Calculations on trigonal Na2O in P-3m1 with DFT-HSE06 yield an energy relative to the R-3m phase of 65.66 meV/atom.
With DFT-PBEsol, we obtain for orthorhombic Ti3Sn5 in Pmmm a cell volume per atom of 20.5 A^3/atom.
With DFT-HSE06, we obtain for TiCo2Al5 in I4/mmm a computed band gap of 0.00 eV.
With DFT-r2SCAN, we obtain for Bi2TeO6 in Cmce a computed Eg (direct) of 2.017 eV.
Calculations on orthorhombic Hf3Fe in Cmcm with LAK yield a DOS within ~0.2 eV of EF of 1.035 states/eV per atom.
With DFT-PBEsol, we obtain for monoclinic MnPdNi in C2/m a net magnetization of 1.49 μ_B/atom.
Calculations on hexagonal WMo2Se6 in P-6m2 (+1.5% biaxial strain parallel to (0001)) with GFN1-xTB (tight binding) (remark: doubtful: it relaxed to a cell whose proportions differ from the given one's by over 8%) yield a cell volume per atom of 20.6 A^3/atom.
Calculations on rhombohedral Hf2PtNiSi2 in R3m with DFT-r2SCAN yield a calculated density of 10.72 g/cm³, an average nearest-neighbor distance of 2.511 Å, a lattice parameter a of 4.180 Å, a cell length c of 20.48 Å and a d_avg (Hf site to first-shell neighbours) of 2.714 Å.
Calculations on Ru2CuAl6 in C2/c with DFT-r2SCAN yield a DOS within ~0.4 eV of EF of 0.449 states/eV per atom.
Calculations on rhombohedral CH6F6N3As in R-3m (under 1.5 GPa) with rVV10 (remark: without LO-TO splitting) yield a top zone-centre optical mode of 3578 1/cm.
Calculations on triclinic C8H5ClN4 in P-1 (under 3 GPa) with DFT (LDA) yield a CBM effective mass of 1.43 m_e.
Calculations on triclinic C2H6N10O2 in P-1 with HSE06+D3(BJ) (remark: without LO-TO splitting) yield a top zone-centre optical mode of 3031 1/cm.